First-principles data

crystal, symmetry, system, method, remark, result
Ir2Sc4Si, R-3m, "(10-11) face, 15.4 Å thick film", HSE06, -, calculated band gap E_g 0.00 eV
BiScTe3, -, 2D sheet, HISS, doubtful, ionization potential (IP) 6.81 eV